Calculated properties

When a C atom (in C5H13O2Si; bonded to 3 H and C) of the adsorbed product of the step N-H* + Si(nPr)(OMe)3 → N-Si(nPr)(OMe)2* + MeOH on β-Si3N4(0001) with 6.0 NH2 and 6.0 NH per nm² (coverage 0.67 per nm²) is calculated with r2SCAN+rVV10 (remark: the product may have lower forms), the C-H bond distance is 1.09 angstrom, the bond distance R(C–C) is 1.52 angstrom and the height along the surface normal, measured from the adsorbate-free slab's topmost heavy atom is 3.4 angstrom.

We ran RPBE//rev-vdW-DF2 on the reaction AlH(Cp)* → AlH* + (Cp)* on Al/Sc-terminated Al3Sc(111) (remark: this method puts whole depositions too far uphill) and found that its reaction energy at infinite separation of the adsorbed species is -0.09 eV.

When the reaction GeH2(CH=CH2)(g) + e⁻ → GeH2⁻(g) + C2H3(g) is calculated with ωB97M-V//ωB97X-D3(BJ) (remark: not checked against measurements), the thermochemical reaction threshold ΔE(0 K) is 1.48 eV.

When the reaction MoCl5 → MoCl4* + Cl* (opening one of the surface's Si-Si bonds) on Si(100)-(2×1), with one H on each dimer atom (1.18 nm² cell, gas at 10 Pa) is calculated with transition-state theory on HSE06-D3(BJ)//r2SCAN+rVV10 (remark: r2SCAN+rVV10 missed its lab check on sticking probabilities; a lower path may exist; the product can fall back, so it assumes a further step that takes 1 s; with estimated vibrations), the log10 of the net rate per site in s⁻¹ at 150 °C, for this reaction in the absence of competing ones is -1.9, the log10 of the net rate per site in s⁻¹ at 250 °C, for this reaction in the absence of competing ones is -3.5, the log10 of the net rate per site in s⁻¹ at 350 °C, for this reaction in the absence of competing ones is -5.1 and the log10 of the net rate per site in s⁻¹ at 450 °C, for this reaction in the absence of competing ones is -6.3.

We ran r²SCAN on the O–Al complex (O_i–Al_Zn) in InGaZnO4 (P2/m, no. 10) (Ga and Zn ordered in rows, charge -1, C1 symmetry, local vibrational mode: the 3rd highest of 5 found about its light atoms, mostly of atoms other than the defect's O and Al) (remark: its lab check passed, but had no case like this; further local modes may be missing) and found that its harmonic vibrational frequency is 808 cm^-1, its vibrational wavenumber in the harmonic approximation using a cell with 84 sites and a single k point is 802 cm^-1 and its ¹⁸O-labelled mode wavenumber in the harmonic approximation (label replacing the ¹⁶O of the defect) is 806 cm^-1.

We ran r2SCAN+rVV10//rev-vdW-DF2 on Al(C2H5)F/Al3Ti(110) (Al-terminated) (remark: the same calculation in rev-vdW-DF2 missed its lab check) and found that its formation energy taking Al(s), CH4(g), HF(g) and H2(g) as the reference states is -1.22 eV.

We ran harmonic transition-state theory on rev-vdW-DF2 on the reaction cyclo[C(CHCH3)CHCHCHCH]* → cyclo[C(CHCH2)CHCHCHCH]* + H* on Rh(211) (remark: this method missed its lab check on barriers) and found that its log10 of the forward rate coefficient in s⁻¹ at 200 °C is 9.9, its log10 of the forward rate coefficient in s⁻¹ at 300 °C is 10.3, its log10 of the forward rate coefficient in s⁻¹ at 400 °C is 10.6, its log10(k_rev/s⁻¹) at 300 °C, per site at unit coverages is 6.4 and its base-10 logarithm of the reactive sticking coefficient at 300 °C is 0.0.

We ran r2SCAN with semicore states on a Zn atom (bonded to 4 O at 1.91 to 2.11 Å) in amorphous In-Ga-Zn-O (In:Ga:Zn = 1:1:2) (quenched, defect-free, sample ID 6) (remark: such values missed their lab check; a learned potential made the glass) and found that its ⁶⁷Zn quadrupole coupling constant (C_Q) is 23.8 MHz.

We ran ωB97M-V//ωB97X-D3(BJ) on the fragmentation of gas-phase GaH(OH2)⁺ to H2O⁺ and neutral GaH (remark: not checked against measurements) and found that its ΔE of dissociation at 0 K is 5.35 eV.

When an N atom (bonded to 2 C and Hf, and to Si of the surface; one of 2 alike) of intact adsorbed HfCp(NMe2)3 on dehydrated amorphous SiO2 with strained, exposed Si sites and 1.4 free OH/nm² (surface concentration Γ = 0.69 nm⁻²) is calculated with r2SCAN+rVV10 (remark: one small patch, and a learned potential made the glass; the surface is metastable, as it has a lower form; partly dissociated, with a bond stretched by over 18%), the N-C bond distance is 1.48 angstrom, the N-Hf bond distance is 2.49 angstrom, the N–Si bond length to the surface is 1.84 angstrom and the height along the surface normal, measured from the adsorbate-free slab's topmost heavy atom is 0.6 angstrom.

We ran rev-vdW-DF2 on the reaction CH2CHCHCH2* → CH2CHCHCH* + H* on Si-terminated tetragonal MoSi2(112) (remark: not checked against measurements) and found that its reaction energy at infinite separation of the adsorbed species is 0.26 eV.

We ran rev-vdW-DF2//r2SCAN+rVV10 on the reaction C5H7O2* + H2 → Hacac + H* at a full inhibitor layer of acetylacetone (enol) (bound by Hacac + OH* → C5H7O2* + H2O; 3.1 per nm²) on a-Ta2O5 with a surface OH coverage of 4.7 per nm² (A = 1.27 nm² per cell) (remark: r2SCAN+rVV10 missed its lab check on layers' densities and losses; one patch of a glass that a learned potential made; the slab has a lower form) and found that its transition-state energy relative to the adsorbed state is 1.19 eV, its apparent activation energy relative to the separated reactants is 1.09 eV, its reaction energy with the products still adsorbed, referenced to the separated reactants is 1.09 eV, its net reaction energy with reactants and products at infinite separation is 1.95 eV and its desorption energy of the gaseous by-product is 0.87 eV.

We ran ωB97M-V without VV10//ωB97X-D3(BJ) on gaseous ZnCl2(thf) (name: dichloro(tetrahydrofuran)zinc) (remark: not checked against measurements) and found that its static isotropic electronic polarizability α_iso is 15.1 Å³.

We ran r2SCAN ΔSCF on the vacancy–Mg complex (v_Zn–Mg_Zn) in B4 ZnO (charge -2, atom: Zn with 4 O at 1.88 to 2.05 Å, 3.2 Å from the defect) (remark: such values missed their lab check, which had only other elements) and found that its Zn 2p core-level binding energy shift from the defect-free crystal is -0.99 eV, its initial-state contribution to the Zn 2p core-level shift relative to the perfect crystal is -0.99 eV and its final-state relaxation contribution to the Zn 2p BE shift from the perfect-lattice value is 0.00 eV.

When a Zn atom (bonded to 4 O; 2.31 Å from the defect) at interstitial H (charge -1; as H on metal; nearest metals Zn at 1.6 Å, Zn at 1.9 Å, Zn at 2.1 Å, Zn at 2.3 Å and Zn at 3.0 Å) in amorphous In-Ga-Zn-O (In:Ga:Zn = 2:1:3) is calculated with r²SCAN (remark: not checked against measurements; a learned potential made the glass; usually not the lowest form at this charge; without the cell's charged background, about 0.2 eV higher per unit of positive charge; with the core hole its sign may differ), the ΔE_B(Zn 1s, initial state) with respect to the pristine-film Zn average is 0.28 eV and the Zn 1s binding energy shift in the initial-state approximation, relative to the same atom without the defect is -0.01 eV.

We ran DFT-LDA on wurtzite Al0.67Sc0.33N containing 16.7 at.% lanthanum relative to total cations ((0001) film, -2% biaxial strain, one Al24Sc16La8N48 SQS, single-domain) (remark: the same calculation in r2SCAN+rVV10 missed its lab check) and found that its effective piezoelectric coefficient d33,f of a clamped film along the film normal is 9.22 pm/V.